Computed values

| Compound | Symmetry | System | Theory | Remark | Apparent activation energy of defect formation at 300 °C in the perfectly stoichiometric compound [eV] | Effective formation energy at 300 °C with 0.2 at.% excess Hf [eV] | Effective formation energy at 300 °C with 0.2 at.% excess Si [eV] |
|---|---|---|---|---|---|---|---|
| Hf2Si | I4/mcm | interstitial Si, in an open site, not as a dumbbell, lowest such form found | PBEsol + dilute-defect thermodynamics | not checked against measurements | 4.51 | 6.81 | 2.79 |